Calculated properties

## wurtzite ZnO with Cd on 8.33% of the cation sites, (0001) film at -3% biaxial strain, one quasi-random Zn44Cd4O48 cell
r²SCAN+rVV10 results
remark: not checked against measurements
k_t²: 4.4 %

## Li-Ti co-doped wurtzite GaN with 8.33% Li and 16.7% Ti on the cation sites, σ = 0, single SQS configuration, Ga$_{36}$Ti$_8$Li$_4$N$_{48}$
r²SCAN+rVV10 results
remark: not checked against measurements
k_t²: 3.3 %